Calculated properties

r²SCAN ΔSCF on HSE06 geometries predicts that an Al atom (bonded to 2 O at 1.76 to 1.86 Å and 2 As at 2.41 to 2.47 Å; 0.3 Å into the amorphous Al2O3 from the interface) in a stack of Al2O3 on As-terminated GaAs(001) (remark: atoms' shifts narrowly missed their lab check; one small model of the interface; the frozen core made Al's shifts 12% off in test molecules) has an Al 2p core-level shift with respect to the mean binding energy in the a-Al$_2$O$_3$ interior of -2.01 eV.
r²SCAN-D4/SMD//B3LYP-D4 with no outer waters predicts that the aqueous conversion of [Ru(NH2OH)2(H2O)4]³⁺ (octahedral, doublet, ligand bound by 1 O on N and 1 amine N, protonated at O on N and amine N) to [Ru(NH2OH)2(H2O)4]³⁺ (octahedral, doublet, ligand bound by 2 O on N, protonated at amine N ×2) (ligand, in any protonation state: hydroxylamine) (remark: not checked against measurements) has a standard Gibbs free energy change at 25 °C of -2.0 kJ mol⁻¹.
transition-state theory on rev-vdW-DF2//r²SCAN+rVV10 gives tetrakis(dimethylamido)hafnium adsorbed on a full inhibitor layer of 3-hexyne (bound by hexyne → C6H9* + H*; 2.6 per nm²), less one molecule per cell, on clean C54-TiSi$_2$(001) surface (10 Pa gas pressure, 1.57 nm² cell) (remark: not checked against measurements; the slab has a lower form; with estimated vibrations) a log10 of the equilibrium fractional coverage by the intact molecule at 250 °C, ignoring reactions of -4.8.
B2GP-PLYP-D3(BJ)//ωB97X-D3(BJ) predicts that the gas-phase dissociation IrCp(N2) → Ir(N2) + Cp (remark: not checked against measurements) has an energy required to break the bond at T = 0 K of 3.63 eV.
scalar-relativistic Hartree-Fock predicts that a pair of neutral Ne and Fe atoms in vacuum (lowest-energy electronic solution found, vs. two non-interacting atoms) (remark: not checked against measurements) has a potential energy of interaction with the atoms 1.6 Å apart of 3.690 eV, a potential energy of interaction with the atoms 1.8 Å apart of 1.957 eV, a potential energy of interaction with the atoms 2 Å apart of 1.188 eV, a potential energy of interaction with the atoms 2.2 Å apart of 0.761 eV, a potential energy of interaction with the atoms 2.4 Å apart of 0.499 eV and a potential energy of interaction with the atoms 2.6 Å apart of 0.329 eV.
HSE06 predicts that an iron-on-silicon substitution in β-Si$_3$N$_4$ (charge +1, spin 5/2, about Cs symmetry, nucleus: Si with 4 N at 1.71 to 1.76 Å, 3.23 Å from the atom with the most spin) (remark: a state with opposed spins is lower; not HSE06's ground state; the isotropic part lacks core polarization) has a smallest-magnitude principal value of the ²⁹Si hyperfine tensor of 3.73 MHz, a ²⁹Si A-tensor principal component of second-largest magnitude of 4.90 MHz and a largest-magnitude principal component of A(²⁹Si) of 5.01 MHz.
transition-state theory with Eckart tunneling on PBE0-D3(BJ)//ωB97X-D3(BJ) gives MoO$_2$Cl$_2$ + SiH$_2$Cl$_2$ → MoH(O)$_2$Cl + SiHCl$_3$ (gas-phase ligand exchange) (remark: not checked against measurements) a log10 rate constant (cm3 molecule-1 s-1, 100 °C, high-P limit) of -28.2, a log10 rate constant (cm3 molecule-1 s-1, 200 °C, high-P limit) of -25.4, a log10 rate constant (cm3 molecule-1 s-1, 300 °C, high-P limit) of -23.6 and a log10 rate constant (cm3 molecule-1 s-1, 400 °C, high-P limit) of -22.3.
ωB97X-D3(BJ) gives the product complex of the gas-phase ligand exchange WO2Cl2 + AlH3 → WH(O)2Cl + AlH2Cl (singlet) a r(W–Cl) of the scissile bond of 2.63 Å, a Mayer bond order (MBO) of the W–Cl bond cleaved during the reaction of 0.45, a r(Al–H) of the scissile bond of 3.72 Å, a Mayer bond order (MBO) of the Al–H bond cleaved during the reaction of 0.00, a W–H separation for the bond created by the reaction of 1.70 Å and a W–H Mayer BO (bond made in the reaction) of 0.97.
HSE06 (relaxed in HSE06) predicts that an O vacancy in amorphous In-Zn oxide (In:Zn = 1:2) (mean over samples, Fermi level at the conduction band minimum, against ½O2) (remark: a learned potential made the glass; not checked against measurements) has a ΔE$_f$(min) + ΔE$_m$(long-range) for charge state +2 of 2.89 eV.
HSE06 predicts that arsenic at an interstitial site in trigonal YOF (remark: a lower state may be missing; the host's gap may be too narrow; this method missed its lab check) has a (1+/1−) thermodynamic transition level above the valence band edge of 3.77 eV and a (1+/1−) thermodynamic transition level below the conduction band edge of 2.86 eV.
PBE0-D3(BJ) gives gaseous MoH(NMe2)3 (remark: a ground state's spin is unsure) a Mo-H bond length (central atom to ligand) of 1.689 Å, a Mo-N bond length (central atom to ligand) of 1.950 Å, an intrinsic atomic orbital (IAO) charge of the central Mo atom of 1.15 e and a Q$_{Bader}$ of the central Mo of 1.83 e.
PBEsol predicts that a cluster of 4 Rh atoms on a WS$_2$ monolayer (unreacted with the surface) (remark: the same calculation in r2SCAN+rVV10 missed its lab check) has an energy of the heaped or upright form less the flat-lying form of -0.21 eV.
r²SCAN+rVV10//rev-vdW-DF2 gives the reaction Rh(C2H4)2(Cp)* → Rh(C2H4)(Cp)* + C2H4* on Rh(111) precovered with 1.3 (Cp) per nm² (slab cell with a surface area of 1.57 nm²) (remark: the same calculation in rev-vdW-DF2 missed its lab check on clean surfaces' barriers; any barrier to entering the layer is left out; the slab's lower magnetic state isn't used) an apparent activation barrier, referenced to the gas-phase reactant of -0.25 eV.
LAK on r²SCAN geometries gives an In atom (neighbours O at 2.05, 2.13, 2.13, 2.28 and 2.28 Å; nearest metal In at 3.21 Å; 5.41 Å from the defect) at an O vacancy (charge +1; the missing O was bonded to 3 In; nearest metals In at 1.9 Å, In at 2.0 Å, In at 2.9 Å, In at 3.6 Å and In at 3.7 Å) in amorphous In2O3 (remark: not checked against measurements; a learned potential made the glass; it may ionize in a larger cell; the isotropic part lacks core polarization; this form is never the stable one in HSE06) a ¹¹⁵In isotropic hyperfine coupling constant of 59.3 MHz, a ¹¹⁵In hyperfine interaction along the principal axis of weakest coupling of 58.1 MHz, an A$_{mid}$(¹¹⁵In) (hyperfine principal value of intermediate magnitude) of 58.3 MHz and a ¹¹⁵In HFCC (largest-magnitude principal component) of 61.5 MHz.
RPBE//rev-vdW-DF2 gives the reaction Al(N(CH3)2)2(CH3)* → Al(N(CH3)2)2* + CH3* on Al-terminated Al3Ti(110) (remark: this method puts whole depositions too far uphill) a reaction energy with each species adsorbed separately of 0.11 eV.
ωB97M-V//ωB97X-D3(BJ) gives gaseous RuH2(PF3)2 (name: dihydridobis(trifluorophosphine)ruthenium) (remark: not checked against measurements; spin-contaminated) a negative-ion vertical detachment energy of 4.07 eV.
r²SCAN on r²SCAN+rVV10 geometries gives a rhombohedral HfO$_2$ (111) slab model (space group R3, No. 146, 5 cation layers, no substrate) (indexed on a 5.1 × 5.1 × 5.1 Å cell, in-plane lattice relaxed, with areas as cut, bare, faces named by its polarization as cut) (remark: not checked against measurements; the film left that phase as it relaxed, and what it became depends on the search) a surface excess energy per unit area relative to the parent crystal, averaged over both sides of 0.993 J/m^2, a relative energy ΔE referenced to monoclinic P21/c bulk of 476.7 meV per cation and a vacuum level (VL) offset of the +P face with respect to the −P face of -2.41 eV.
r2SCAN predicts that an O atom (neighbours Ga at 2.01 Å (which has 5 O), In at 2.03 Å (4 O), In at 2.27 Å (5 O), In at 2.27 Å (5 O); 2.59 Å from the defect) at an O vacancy (charge 0; the missing O was bonded to 4 In; nearest metals In at 1.7 Å, In at 1.9 Å, In at 2.4 Å, In at 2.7 Å and In at 3.6 Å) in amorphous indium gallium zinc oxide with an atomic ratio of In:Ga:Zn = 2:1:1 (remark: such values missed their lab check; a learned potential made the glass) has a ¹⁷O quadrupole coupling constant (C_Q) of -2.13 MHz and an electric-field-gradient (EFG) asymmetry η of 0.52.
B2GP-PLYP-D3(BJ)//ωB97X-D3(BJ) gives the gas-phase dissociative ionization e⁻ + TiCl3(OEt) → TiCl3⁺ + OEt + 2 e⁻ (remark: not checked against measurements; a structure keeps a stray imaginary mode) a thermochemical threshold E$_{th}$(0 K) of 13.08 eV.
optB88-vdW//rev-vdW-DF2 gives splitting of chemisorbed SiHN(CH$_3$)$_2$ into adsorbed SiN(CH$_3$)$_2$ and a hydrogen adatom on Si-terminated WSi$_2$(112) with the tetragonal structure (remark: the same calculation in rev-vdW-DF2 missed its lab check; the surface itself rearranges; the barrier may be too low, as DFT didn't follow the whole path) an intrinsic activation energy of the surface step, from the adsorbed reactant of 0.84 eV.
RPBE gives atomic O adsorbed on Ir(111), with a quarter layer of O in fcc hollows (2×2) (adsorbate density 0.98 nm^-2) a closest bonding distance of adsorbate O to surface Ir of 2.04 Å.
HSE06-D3//r²SCAN+rVV10 predicts that iPrCpH adsorbed on hydroxylated α-Al2O3(0001), with 15.3 bridging OH per nm² (adsorbed without dissociation, 0.73/nm²) (remark: not checked against measurements) has an adsorption energy E$_{ads}$ (negative = exothermic) of -0.88 eV.
HSE06 predicts that silver at an interstitial site in cubic Y$_2$O$_3$ (remark: the guest may have taken a host atom's site) has an Ag–O nearest-neighbour bond length for charge -1 of 2.24 Å.
transition-state theory on optB88-vdW//r²SCAN+rVV10 predicts that the reaction MoCl5 → MoCl4* + Cl* at a full inhibitor layer of thiophene (bound by thiophene → C4H4S*; 2.6 per nm²), less one molecule per cell, on bare (110) face of molybdenum (10 Pa gas pressure, 1.54 nm² cell) (remark: not checked against measurements; an upper limit; with estimated vibrations) has a log10 of the reactive uptake coefficient at 400 °C of 0.0.
optB88-vdW//r²SCAN+rVV10 predicts that the reaction HfCp2Cl2 → C10H9Cl2Hf* + H* (by C-H scission; HfCp2Cl2 = dichlorobis(cyclopentadienyl)hafnium) at a full inhibitor layer of aniline (bound by aniline → C6H6N* + ½ H2; 2.0 per nm²) on bare W(110) (1.48 nm² cell) (remark: not checked against measurements) has an energy of the transition state with respect to the separated reactants of -0.33 eV, an energy barrier with respect to the adsorbed state of 0.76 eV, a ΔE‡ shift of the TS level by the inhibitor (inhibited − uninhibited, best site on each) of 1.21 eV and a reaction energy from the separated reactants to the adsorbed products of -1.24 eV.
r²SCAN+rVV10 predicts that a slab model of the orthorhombic Pca21 Hf$_{0.5}$Zr$_{0.5}$O$_2$ (100) surface (free-standing, 6 cation layers) (spontaneous polarization along c, Hf/Zr/Hf/Zr plane sequence, top and bottom surfaces each with 1 NH$_3$ added per 26 Å²) (remark: not checked against measurements) has a mean nearest-neighbor cation–anion distance in cation layer 1 from the polarization's positive face of 2.127 Å, a mean nearest-neighbor cation–anion distance in cation layer 2 from the polarization's positive face of 2.133 Å, a mean nearest-neighbor cation–anion distance in cation layer 3 from the polarization's positive face of 2.137 Å, a mean nearest-neighbor cation–anion distance in cation layer 4 from the polarization's positive face of 2.137 Å, a mean nearest-neighbor cation–anion distance in cation layer 5 from the polarization's positive face of 2.132 Å and a mean nearest-neighbor cation–anion distance in cation layer 6 from the polarization's positive face of 2.124 Å.
HISS gives a near-interface oxygen vacancy in the a-Al$_2$O$_3$/ZnO(11-20) stack (3.8 Å into the ZnO from interface 1, total charge +1, reaction: H in the O vacancy → the vacancy + H on a nearby anion) (remark: one path at one site in one model; not checked against measurements) a barrier for the forward reaction of 2.32 eV.
r²SCAN+rVV10 predicts that Li+V co-substituted AlN in the zinc blende structure (cation site fractions: Li 4.17%, V 4.17%) (unstressed, disorder represented by a single Al$_{44}$Li$_2$V$_2$N$_{48}$ quasirandom cell) has a volume per cation site of 20.96 Å^3.
LAK on r²SCAN geometries gives an In atom (bonded to 4 O and 1 H; to 5 O without the defect; 1.91 Å from the defect) at an O vacancy holding one H (charge -1; as H on metal; the missing O was bonded to 2 In and 1 Ga; nearest metals Ga at 1.7 Å, In at 1.9 Å, Ga at 3.3 Å, Zn at 3.6 Å and In at 3.7 Å) in low-density a-InGaZnO$_4$ model with ρ = 4.75 g·cm⁻³ (remark: such values missed their lab check, which had only other elements; a learned potential made the glass; it may ionize in a larger cell; metals trap two of the electrons, and in HSE06 such forms are almost never as stable as charge +1) a C_Q(¹¹⁵In) of -75 MHz.
HSE06 predicts that titanium at an interstitial site in yttrium aluminum garnet (Y$_3$Al$_5$O$_{12}$) (remark: a lower state may be missing; this method missed its lab check on levels) has a zero-phonon line (ZPL) for electron capture at q = +4 of 3.66 eV, a d$_{FC}$ (electron capture, initial charge state +4) of 1.51 eV, a mean energy of the phonons coupled to electron capture by a center of charge +4 of 67 meV, a classical barrier for nonradiative electron capture in the +4 charge state of 0.76 eV, a peak photon energy emitted if electron capture by the +4 charge state is radiative of 2.14 eV and a spectral width of the emission at room temperature (e⁻ capture, initial q = +4) of 0.81 eV.
r²SCAN+rVV10//rev-vdW-DF2 gives SiF4 adsorbed on Ru/Si-terminated CsCl-type RuSi(110) (remark: the same calculation in rev-vdW-DF2 missed its lab check on binding energies) a harmonic Gibbs free energy of adsorption at 10 Pa and 200 °C of 0.80 eV, a harmonic Gibbs free energy of adsorption at 10 Pa and 300 °C of 1.01 eV and a harmonic Gibbs free energy of adsorption at 10 Pa and 400 °C of 1.21 eV.
B2GP-PLYP-D3(BJ)//ωB97X-D3(BJ) gives the gas-phase dissociative ionization e⁻ + GeMe2(NMe2) → GeMe2⁺ + NMe2 + 2 e⁻ (remark: not checked against measurements) a thermochemical threshold E$_{th}$(0 K) of 9.90 eV.